DFT results

| compound | space group | functional | remark | excess enthalpy over a mechanical mixture of P4mm In2SbBi and P4mm Al2SbBi [meV atom⁻¹] |
|---|---|---|---|---|
| AlInSbBi | Pmm2 | PBE+D3 | doubtful: it includes the strain energy of another functional's geometry | 50.70 |